We ran r2SCAN+rVV10 on BaScSb (space group P4/nmm) and found that its average QTAIM charge of Ba is 1.03 e, its average QTAIM charge of Sc is 1.14 e and its average QTAIM charge of Sb is -2.17 e. We ran r2SCAN+rVV10 on C12H22O6Zn (space group P-1) and found that its average QTAIM charge of Zn is 1.45 e, its average QTAIM charge of H is 0.09 e, its average QTAIM charge of C is 0.33 e and its average QTAIM charge of O is -1.22 e. We ran r2SCAN+rVV10 on Bi3Pr5 (space group P6_3/mcm) and found that its average QTAIM charge of Pr is 1.02 e and its average QTAIM charge of Bi is -1.70 e. When Ir4RhNb5 (space group P4/mmm) is calculated with r²SCAN, the average QTAIM charge of Nb is 1.19 e, the average QTAIM charge of Rh is -1.04 e and the average QTAIM charge of Ir is -1.23 e. We ran r²SCAN on Mg2IrGa3 (space group R-3m) and found that its average QTAIM charge of Mg is 1.60 e, its average QTAIM charge of Ir is -1.89 e and its average QTAIM charge of Ga is -0.44 e. When tetragonal Na3PS4 (space group P-421c) is calculated with r²SCAN, the average QTAIM charge of Na is 0.87 e, the average QTAIM charge of P is 1.50 e and the average QTAIM charge of S is -1.03 e. When RuLiNaCl6 (space group P-31c) is calculated with r²SCAN, the average QTAIM charge of Na is 0.89 e, the average QTAIM charge of Li is 0.91 e, the average QTAIM charge of Ru is 1.45 e and the average QTAIM charge of Cl is -0.54 e. We ran r2SCAN+U on FeMnCuO4 (space group P4_122) and found that its average QTAIM charge of Cu is 0.87 e, its average QTAIM charge of Mn is 1.95 e, its average QTAIM charge of Fe is 1.89 e and its average QTAIM charge of O is -1.18 e.